Computed values

Within r²SCAN+rVV10 shifted to the HSE06 gap, C8H16CuF6N4O4V (P2/c) is found to have a photon energy hν at the 1 per micron onset of direct absorption of 4.11 eV, a theoretical E_onset − Eg of 0.82 eV, a photon energy hν at the 10 per micron onset of direct absorption of 4.16 eV, an α at 589 nm (direct transitions only) of 0.00 per μm and an ideal solar cell efficiency for a 0.5 μm thick absorber with direct absorption only of 0.1 %.
Within r²SCAN+rVV10 shifted to the HSE06 gap, LaBr2F (No. 194) is found to have a photon energy hν at the 1 per micron onset of direct absorption of 4.98 eV, a theoretical E_onset − Eg of 0.05 eV, a photon energy hν at the 10 per micron onset of direct absorption of 5.28 eV, an α at 589 nm (direct transitions only) of 0.00 per μm and an ideal solar cell efficiency for a 0.5 μm thick absorber with direct absorption only of 0.0 %.
Within r²SCAN shifted to the HSE06 gap, Ca3Rh2H12 (No. 164) is found to have a photon energy hν at the 1 per micron onset of direct absorption of 4.29 eV, a theoretical E_onset − Eg of 0.43 eV, a photon energy hν at the 10 per micron onset of direct absorption of 4.44 eV, an α at 589 nm (direct transitions only) of 0.00 per μm and an ideal solar cell efficiency for a 0.5 μm thick absorber with direct absorption only of 0.0 %.
Within r²SCAN shifted to the HSE06 gap, Na2(IO3)(OH) (No. 31) is found to have a photon energy hν at the 1 per micron onset of direct absorption of 5.02 eV, a theoretical E_onset − Eg of 0.00 eV, a photon energy hν at the 10 per micron onset of direct absorption of 5.11 eV, an α at 589 nm (direct transitions only) of 0.00 per μm and an ideal solar cell efficiency for a 0.5 μm thick absorber with direct absorption only of 0.0 %.
(ClO2)BF4 (No. 9) was studied in r²SCAN+rVV10 shifted to the HSE06 gap, where its photon energy hν at the 1 per micron onset of direct absorption equals 4.07 eV, its theoretical E_onset − Eg equals 0.02 eV, its photon energy hν at the 10 per micron onset of direct absorption equals 4.24 eV, its α at 589 nm (direct transitions only) equals 0.00 per μm and its ideal solar cell efficiency for a 0.5 μm thick absorber with direct absorption only equals 0.0 %.
Within r²SCAN+U shifted to the HSE06 gap, rutile-type VF2 is found to have a photon energy hν at the 1 per micron onset of direct absorption of 4.69 eV, a theoretical E_onset − Eg of 1.08 eV, a photon energy hν at the 10 per micron onset of direct absorption of 5.03 eV, an α at 589 nm (direct transitions only) of 0.00 per μm and an ideal solar cell efficiency for a 0.5 μm thick absorber with direct absorption only of 0.0 %.
KLiTlBr3 (No. 11) was studied in r²SCAN+rVV10 shifted to the HSE06 gap, where its photon energy hν at the 1 per micron onset of direct absorption equals 4.67 eV, its theoretical E_onset − Eg equals 0.25 eV, its photon energy hν at the 10 per micron onset of direct absorption equals 4.96 eV, its α at 589 nm (direct transitions only) equals 0.00 per μm and its ideal solar cell efficiency for a 0.5 μm thick absorber with direct absorption only equals 0.0 %.
Within r²SCAN shifted to the HSE06 gap + SOC, Bi14WO24 (P1) is found to have a photon energy hν at the 1 per micron onset of direct absorption of 3.62 eV, a theoretical E_onset − Eg of 0.14 eV, a photon energy hν at the 10 per micron onset of direct absorption of 3.90 eV, an α at 589 nm (direct transitions only) of 0.00 per μm and an ideal solar cell efficiency for a 0.5 μm thick absorber with direct absorption only of 0.9 %.
Bi3SCl7 (P3m1) was studied in r²SCAN+rVV10 shifted to the HSE06 gap, where its photon energy hν at the 1 per micron onset of direct absorption equals 3.67 eV, its theoretical E_onset − Eg equals 0.33 eV, its photon energy hν at the 10 per micron onset of direct absorption equals 4.15 eV, its α at 589 nm (direct transitions only) equals 0.00 per μm and its ideal solar cell efficiency for a 0.5 μm thick absorber with direct absorption only equals 0.6 %.
Within r²SCAN shifted to the HSE06 gap, Cs2SO3 (No. 164) is found to have a photon energy hν at the 1 per micron onset of direct absorption of 5.66 eV, a theoretical E_onset − Eg of 0.08 eV, a photon energy hν at the 10 per micron onset of direct absorption of 5.78 eV, an α at 589 nm (direct transitions only) of 0.00 per μm and an ideal solar cell efficiency for a 0.5 μm thick absorber with direct absorption only of 0.0 %.
CsBaCuF6 (No. 12) was studied in r²SCAN shifted to the HSE06 gap, where its photon energy hν at the 1 per micron onset of direct absorption equals 3.06 eV, its theoretical E_onset − Eg equals 0.00 eV, its photon energy hν at the 10 per micron onset of direct absorption equals 3.09 eV, its α at 589 nm (direct transitions only) equals 0.00 per μm and its ideal solar cell efficiency for a 0.5 μm thick absorber with direct absorption only equals 2.1 %.
C17H9ClO3 (No. 2) was studied in r²SCAN+rVV10 shifted to the HSE06 gap, where its photon energy hν at the 1 per micron onset of direct absorption equals 3.43 eV, its theoretical E_onset − Eg equals 0.09 eV, its photon energy hν at the 10 per micron onset of direct absorption equals 3.45 eV, its α at 589 nm (direct transitions only) equals 0.00 per μm and its ideal solar cell efficiency for a 0.5 μm thick absorber with direct absorption only equals 1.5 %.